crystal  system  functional  remark  result
TS for O penetration into the Al/Ru-terminated RuAl(110) surface  most weakly bound O adatom at a coverage of 5.3 atoms/nm² (4 per cell), the rest remaining adsorbed, between its most stable surface site and its most stable subsurface site within 2.15 Å of the surface  rev-vdW-DF2  -  largest displacement of a host atom (in the cell, from all its O atoms together) 0.60 Å; strain energy of the host lattice (in the cell, from all its O atoms together) 2.31 eV
hydroxylated monoclinic ZrO2 (-111) facet with 4.5 μ-OH groups per nm²  C atom (bonded to 3 C and Hf; one of 2 alike) of intact adsorbed Hf(MeCp)2Me(OMe), adsorbed at a surface density of 0.75 × 10¹⁴ per cm²  HSE06 ΔSCF on r2SCAN+rVV10 geometries  its lab check passed, but had no case like this  core-level C 1s binding energy (from the vacuum level of the adsorbate-free surface, calibrated to one measured line) 289.43 eV